Within harmonic transition-state theory on rev-vdW-DF2, CCCC* dissociation to 2 C2* on the Si termination of NiSi2(111) (remark: this method missed its lab check on barriers; the surface itself rearranges) is found to have a log10 of the forward rate constant in s⁻¹ (200 °C) of 5.4, a log10 of the forward rate constant in s⁻¹ (300 °C) of 6.8, a log10 of the forward rate constant in s⁻¹ (400 °C) of 7.8 and a log10 of the backward rate constant in s⁻¹ (300 °C, per site at unit coverages) of 8.8.
Within r2SCAN+rVV10//rev-vdW-DF2, the reaction SiF* → F* + Si* on Si/Ti-terminated Ti5Si3(0001) (remark: not checked against measurements; run without spin, with rev-vdW-DF2's change with spin added; the program warned about an electronic state) is found to have a reaction energy (each species adsorbed separately) of -1.33 eV.
structurally rearranged NH2- and NH-functionalized amorphous Si3N4 that has adsorbed 5.2 HF molecules per square nanometer (1.16 nm² supercell) was studied in r2SCAN+rVV10 (remark: a rebuilt layer, which a real surface needn't reach; one patch of a glass that a learned potential made), where its mean Bader charge before the modification (lifted surface N bonded to 2 H of the added atoms) equals -2.19 e, its mean Bader charge after the modification (lifted surface N bonded to 2 H of the added atoms) equals -1.35 e, its mean length of the intact back bonds to Si before the modification (lifted surface N bonded to 2 H of the added atoms) equals 1.728 Å and its mean length of the intact back bonds to Si after the modification (lifted surface N bonded to 2 H of the added atoms) equals 1.700 Å.
an O vacancy with added NH near the interface of amorphous Al2O3 on amorphous InGaZn4O7 (0.2 Å into the amorphous Al2O3 from interface 1) was studied in TASK (remark: one site in one model; one charge is only metastable; the passivant doesn't stay bonded at the defect; the same calculation in HSE06 missed its lab check), where its transition level above valence band of amorphous InGaZn4O7 (0/-1) equals 4.29 eV.
SiHMe3 adsorbed on bare Ge(100), with buckled dimers (p(2×2)) (molecular adsorbate, areal density 0.78 nm⁻²) was studied in RPBE-D3//r2SCAN+rVV10 (remark: the same calculation in r2SCAN+rVV10 missed its lab check), where its adsorption energy (negative if bound) equals -0.53 eV.
Within RPA@PBEsol//r2SCAN+rVV10, the reaction HCl(g) → HCl(surface, split or whole) on hydroxylated α-phase Al2O3(0001) with 15.3 bridging OH per nm², after adsorbing 4.4 HCl per nm² (1.37 nm² supercell) (remark: not checked against measurements) is found to have a mean reaction energy (from zero up to this coverage) of -0.45 eV.
Within r2SCAN, copper substituting for hafnium in ordered Hf0.5Zr0.5O2 [No. 7] (spin magnetic moments of 1 and 0 μB in charge states -2 and -3, respectively) (remark: one vibration describes it poorly; such barriers missed their lab check, and real ones can be far lower) is found to have a classical capture barrier from the configuration-coordinate curves (electron capture at charge -2) of 0.13 eV and a Marcus capture barrier (electron capture at charge -2) of 0.01 eV.
Within HSE06-D3(BJ) on r2SCAN+rVV10 geometries, 3L WS2 (AbA/BcB/AbA) (stacking sequence read from the bottom up, capital letters denote anions) (remark: not checked against measurements) is found to have an electrostatic potential step (vacuum above minus below) of 0.0 mV and an out-of-plane 2D polarization (positive upward) of 0.000 pC/m.